Computed values

## Y2MnO4(AsO4) [I-4m2, No. 119]
r2SCAN+U and HSE06 results
remark: signs depend on the cell's orientation
piezoelectric stress coefficient (e15): -0.08 C/m²
piezoelectric stress coefficient (e31): 0.50 C/m²

## TeO2 [Fdd2, No. 43]
r2SCAN results
remark: signs depend on the cell's orientation
piezoelectric stress coefficient (e15): -1.26 C/m²
piezoelectric stress coefficient (e24): -1.64 C/m²
piezoelectric stress coefficient (e31): -0.73 C/m²
piezoelectric stress coefficient (e32): -0.59 C/m²
piezoelectric stress coefficient (e33): -0.86 C/m²

## SrGe3Se4 [Pm, No. 6]
r2SCAN+rVV10 and r2SCAN results
remark: signs depend on the cell's orientation
piezoelectric stress coefficient (e31): 0.40 C/m²
piezoelectric stress coefficient (e32): -0.23 C/m²
piezoelectric stress coefficient (e33): -0.69 C/m²
piezoelectric stress coefficient (e35): -0.19 C/m²

## PbSnTe2 [R3m, No. 160]
r2SCAN+rVV10 and r2SCAN results
remark: signs depend on the cell's orientation
piezoelectric stress coefficient (e15): -0.68 C/m²
piezoelectric stress coefficient (e22): 0.50 C/m²
piezoelectric stress coefficient (e31): -0.65 C/m²
piezoelectric stress coefficient (e33): -2.77 C/m²

## ZnGaPS [R3m, No. 160]
r2SCAN results
remark: signs depend on the cell's orientation
piezoelectric stress coefficient (e15): 0.03 C/m²
piezoelectric stress coefficient (e22): 0.03 C/m²
piezoelectric stress coefficient (e31): 0.04 C/m²
piezoelectric stress coefficient (e33): 0.02 C/m²

## La4NS3Cl3 [P63mc, No. 186]
r2SCAN results
remark: signs depend on the cell's orientation
piezoelectric stress coefficient (e15): 0.15 C/m²
piezoelectric stress coefficient (e31): 0.12 C/m²
piezoelectric stress coefficient (e33): -0.34 C/m²

## K2LiBO3 [C2]
r2SCAN results
remark: signs depend on the cell's orientation
piezoelectric stress coefficient (e14): -0.15 C/m²
piezoelectric stress coefficient (e16): -0.03 C/m²
piezoelectric stress coefficient (e21): 0.02 C/m²
piezoelectric stress coefficient (e22): -0.02 C/m²
piezoelectric stress coefficient (e23): 0.03 C/m²
piezoelectric stress coefficient (e25): 0.13 C/m²

## YBiO3 [R3c, No. 161]
r2SCAN results
remark: signs depend on the cell's orientation
piezoelectric stress coefficient (e15): -1.83 C/m²
piezoelectric stress coefficient (e22): -1.61 C/m²
piezoelectric stress coefficient (e31): -3.17 C/m²
piezoelectric stress coefficient (e33): -1.87 C/m²